First-principles data

Cu2 Ga5 Ti4 (P2/m) was studied in DFT (r2SCAN), where its states at the Fermi level per eV per atom of its element (Ti 3d) equals 1.17, its states at the Fermi level per eV per atom of its element (Cu 3d) equals 0.15, its states at the Fermi level per eV per atom of its element (Ga 4s) equals 0.019 and its states at the Fermi level per eV per atom of its element (Ga 4p) equals 0.20.
Within r2SCAN+rVV10, Tl3Tm3US8 (R-3m) is found to have an electron density of states mass of 5.5 m_e, an effective density of conduction states at 300 K of 3.3e+20 per cm³, a distance to the next conduction band of its spin of 0.26 eV, a hole mass of 6.2 m_e, a hole density of states mass of 4.8 m_e and an effective density of valence states at 300 K of 2.6e+20 per cm³.